First-principles data

r²SCAN run on hexagonal Ni2Mo3O8 (P6_3mc), zinc replacing nickel (Zn(Ni)) (6-fold site), 1 in 4 finished: net spin moment of the cell = 6 μB, largest spin moment on one atom = 1.656 μB
r²SCAN run on Ta2RuFe3 (P63/mmc), neutral Ru-on-Fe antisite, 36-atom cell, from the pure elements finished: formation energy = -0.23 eV
rVV10 run on 1T-NbTe2 (P-3m1), tin replacing tellurium (Sn(Te)), 25% Sn finished: density of states within about 0.4 eV of the Fermi level = 0.636 states/eV per atom
GGA-PBEsol run on orthorhombic Al2BAs3(010) surface (Imm2), 11.4 Å film finished: ionization energy = 4.61 eV
HSE run on triclinic In6P2As3Sb (P1), neutral arsenic-on-indium antisite (As(In)) (site 6 of 6), 24-atom cell, from the pure elements (remark: doubtful: it includes the strain energy of another functional's geometry) finished: formation energy = 2.04 eV
HSE run on Y7Pd2S2, (010) thin film, about 15 Å thick (on the ordered crystal's own axes) finished: work function = 3.68 eV
optPBE-vdW run on monoclinic CdHg7S4Se4 (Pm), copper replacing mercury (Cu(Hg)) (site 4 of 7), 1 in 14 finished: calculated gap between filled and empty levels = 0.000 eV
HSE run on rhombohedral Sb4Te3 (R-3m), iron replacing antimony (Fe(Sb)) (site 2 of 4), 1 in 32 (remark: doubtful: it includes the strain energy of another functional's geometry) finished: substitution energy = -0.44 eV
r2SCAN+SOC run on hexagonal Au2SnBi (P-6m2), silicon replacing bismuth (Si(Bi)), 1 in 8 (remark: doubtful: it includes the strain energy of another functional's geometry) finished: substitution energy = 0.19 eV
PET-OMat-S (machine-learned potential) run on tetragonal Sc2Ta5VRu8 (I4/mmm) finished: volume = 15.8 Å³/atom
MACE-MPA-0 (machine-learned potential) run on Ag2TlAsS4 (I222), (010) surface, 16.9 Å film finished: surface energy = 0.10 J/m2
MACE-MPA-0 (machine-learned potential) run on CuSnBi (F-43m) finished: bulk modulus = 53 GPa
LDA run on monoclinic NbPd (C2/m) finished: density of states within about 0.2 eV of the Fermi level = 0.806 states/eV per atom, mean Fermi velocity = 3.982 10⁵ m/s
GGA-PBEsol run on tetragonal Zr4Al(110) surface (I4/m), 5.0 Å film finished: density of states within about 0.2 eV of the Fermi level = 1.399 states/eV per atom
SevenNet-0+D3(BJ) (machine-learned potential) run on SrSiO3 (Pm-3m), neutral Sr-on-Si antisite, 40-atom cell, from the pure elements finished: formation energy = 6.91 eV
GGA-PBEsol run on trigonal SrBeSbH(11-20) surface (P3m1), 12.6 Å film finished: ionization energy = 4.32 eV
HSE run on monoclinic Pb3SnSSe3 (Cm) finished: calculated band gap = 0.64 eV
r²SCAN run on 21R-SiC, sulfur replacing carbon (S(C)) (site 6 of 7), 14.3% S finished: lattice constant a = 3.089 Å, lattice constant c = 56.85 Å, mean distance from the doped site to its 4 nearest neighbours = 2.355 Å, change in volume per atom = 8.232 %
GW (G₀W₀@r2SCAN) run on trigonal MgZn5Se2Te4 (P3m1) finished: calculated widest gap near the Fermi level = 2.014 eV, calculated gap between filled and empty levels = 2.014 eV
r²SCAN run on orthorhombic TaNbWMo (Cmm2), neutral niobium vacancy (V(Nb)), 36-atom cell, from the pure elements finished: formation energy = 3.78 eV
GGA-PBEsol run on D024 TiPt3 (P63/mmc), (0001) surface, 15.7 Å film finished: density of states within about 0.2 eV of the Fermi level = 0.498 states/eV per atom
vdW-DF-C09 run on rhombohedral SrMg2Au4Al (R-3m), neutral aluminum self-interstitial (Al(i)), 32-atom cell finished: density of states within about 0.4 eV of the Fermi level = 0.340 states/eV per atom
TASK run on triclinic RbAuS2O8 (P-1), neutral gold self-interstitial (Au(i)), 36-atom cell finished: calculated widest gap near the Fermi level = 2.724 eV, calculated gap between filled and empty levels = 0.930 eV
GGA-PBEsol run on monoclinic Cs2Cd2OSe2 (C2/m) finished: transverse speed of sound in a polycrystal = 1.574 km/s, elastic Debye temperature = 170.7 K